Computed values

[r²SCAN] Ga5In2P3Sb4 [Cm], point defect Te_{P} (next to 4 In), 1 in 9: lattice constant a = 7.355 Å, lattice constant b = 4.278 Å, lattice constant c = 24.40 Å, mean distance from the doped site to its 4 nearest neighbours = 2.895 Å, change in volume per atom = 2.354 %